Compound & Space group & experimental value & Functional & Remark & Result \\
\hline
C30H24O4P2 & P-1 & - & r2SCAN+rVV10 shifted to the HSE06 gap & - & n at 589 nm along the indicatrix axis 30° from the crystallographic c axis 1.78; RI at 589 nm (vibration direction 9° from a) 1.81; refractive index n at 30° from [010] (λ = 589 nm) 1.88 \\
dinickel germanide (Ni$_{2}$Ge) & P$\bar{1}$ & Ni2Ge (Pnma): formation enthalpy = -26.3 kcal/mol (298 K) & r2SCAN meta-GGA & - & formation energy per atom -0.17 eV/atom \\
SrPdCuP$_{2}$ & I$\bar{4}$m2 & - & r2SCAN meta-GGA & - & number of 4d electrons per palladium atom in filled states 9.3; mean energy of the filled palladium 4d states measured from the Fermi level -3.56 eV; number of 3d electrons per copper atom in filled states 9.7; mean energy of the filled copper 3d states measured from the Fermi level -3.27 eV; number of 3p electrons per phosphorus atom in filled states 4.0; mean energy of the filled phosphorus 3p states measured from the Fermi level -4.18 eV \\
KNa(OH)$_{2}$ & I4/mcm & - & r2SCAN meta-GGA & - & effective hole mass parallel to the ab plane 2.5 m0; m*$_{h}$,∥c 34 m0 \\
La$_{2}$Cu$_{4}$AuGe$_{3}$ & P$\bar{4}$m2 & - & r2SCAN meta-GGA & - & total DOS at the Fermi energy calculated with SOC 0.39 per eV per atom \\
Ag$_{2}$PbHgCl$_{6}$ & R3 & - & r2SCAN + spin-orbit coupling & - & VB spin splitting 0.00 meV; α (VB spin splitting) 0.06 eV Å; SOC-induced conduction-band spin splitting 22 meV; SOC-induced spin-splitting parameter α (conduction band) 0.24 eV Å \\
Hf2Ni2Sn & Cmmm & - & r2SCAN meta-GGA & - & wavelength of the dip in R(λ) 630 nm; reflectivity at the bottom of the spectral dip 44 % \\
calcium zirconate (CaZrO$_{3}$) & R$\bar{3}$c & - & r2SCAN meta-GGA & - & average atomic basin volume of calcium from Bader analysis 12.4 Å³; average atomic basin volume of zirconium from Bader analysis 9.9 Å³; average atomic basin volume of oxygen from Bader analysis 14.5 Å³ \\
Ti$_{3}$TaCo$_{4}$ & R$\bar{3}$m & - & r2SCAN meta-GGA & - & imaginary part of the dielectric constant due to interband transitions at 0.5 eV 52; imaginary part of the dielectric constant due to interband transitions at 0.75 eV 30; imaginary part of the dielectric constant due to interband transitions at 1 eV 14; imaginary part of the dielectric constant due to interband transitions at 1.25 eV 12; imaginary part of the dielectric constant due to interband transitions at 1.5 eV 14; imaginary part of the dielectric constant due to interband transitions at 2 eV 18 \\
AuZn$_{2}$ & Cmcm & - & r2SCAN meta-GGA & - & mean atomic volume 15.2 Å³ per atom \\
V$_{3}$Rh & Pm$\bar{3}$n & - & r2SCAN meta-GGA & metallic, and in good metals electrons carry most of the heat & electronic thermal conductivity LσT at 300 K (Wiedemann–Franz) 32 W/(m K); Pugh ratio (K/G) 2.03; longitudinal speed of sound 6.99 km s⁻¹; transverse elastic wave velocity v$_{t}$ 3.81 km s⁻¹; average sound speed v$_{avg}$ 4.25 km s⁻¹; T$_{Debye}$ 533 K; minimum lattice thermal conductivity 1.4 W/(m K) \\
YCuS$_{2}$ & P3m1 & - & r2SCAN + spin-orbit coupling & - & r2SCAN E$_{g}$ w/ SOC 1.56 eV \\
niobium oxynitride (NbON) & C2/m & - & r2SCAN meta-GGA & - & DOS effective mass m$_{d}$* of the conduction band 3.3 m0; conduction band effective density of states N$_{c}$ at 300 K 1.5e+20 per cm³; gap to the next-higher conduction band 0.14 eV; hole effective mass 1.2 m0; density of states effective mass of holes 2.8 m0; effective density of states in the valence band at 300 K 1.2e+20 per cm³ \\
lithium tetrachlorogallate (LiGaCl$_{4}$) & I$\bar{4}$ & - & r2SCAN+rVV10 & - & mean atoms-in-molecules (AIM) charge on Li 0.90 e; mean atoms-in-molecules (AIM) charge on Ga 1.65 e; mean atoms-in-molecules (AIM) charge on Cl -0.64 e \\
CsNpAu$_{2}$Sb$_{2}$ & P$\bar{3}$m1 & - & r2SCAN+rVV10 & - & spontaneous magnetization 0.26 T; spin polarization of the density of states at the Fermi level 57 % \\
CsAmS$_{2}$ & R$\bar{3}$m & - & r2SCAN+rVV10 & - & Am spin moment magnitude (with SOC) 5.67 Bohr magnetons; net spin moment with SOC 5.84 μB per formula unit \\
Ca$_{11}$Mg$_{9}$Zn$_{4}$ & Cmmm & - & r2SCAN meta-GGA & - & mean atoms-in-molecules (AIM) charge on Ca 1.23 e; mean atoms-in-molecules (AIM) charge on Mg -0.61 e; mean atoms-in-molecules (AIM) charge on Zn -2.01 e \\
Na$_{2}$CaHfH$_{8}$ & I$\bar{4}$ & - & r2SCAN meta-GGA & - & magnitude of e²qQ/h at the Hf site 1552 MHz; highest pure quadrupole resonance frequency of hafnium 333 MHz \\
C$_{21}$H$_{14}$BrNO & P$\bar{1}$ & - & r2SCAN+rVV10 & - & m$_{e}$* 5.60 m0 \\
Sc$_{2}$FeAgC & P4/mmm & - & r2SCAN meta-GGA & - & C11 242 GPa; C12 38.9 GPa; C13 52.0 GPa; C33 299 GPa; C44 48.7 GPa; C66 51.7 GPa \\
Sr$_{6}$Ag$_{5}$In & Immm & - & r2SCAN meta-GGA & - & reflectivity (450 nm) 48 %; reflectivity (550 nm) 39 %; reflectivity (633 nm) 41 %; reflectivity (650 nm) 44 % \\
Fr2RbBiF6 & P21/c & - & r2SCAN meta-GGA & - & mean atomic volume 23.8 Å³ per atom \\
Mn$_{2}$PdAu$_{5}$ & Pbam & - & r2SCAN meta-GGA & - & density of states at the Fermi level 0.42 per eV per atom \\
SrRh4Ga6 & P-6m2 & - & r2SCAN meta-GGA & - & Rh–Ga nearest-neighbor distance 2.55 Å; Sr–Ga nearest-neighbor distance 3.18 Å \\